- bcc-Mo Σ19 (116)[1-10] symmetric tilt grain boundary containing O, interstitial, 3.27 solute atoms per nm²: r2SCAN meta-GGA nearest-neighbour O–Mo spacing (minimum) 2.02 angstrom, net Bader charge of the O solute atom -1.22 e, increase in normal expansion over the pure, solute-free grain boundary 0.24 angstrom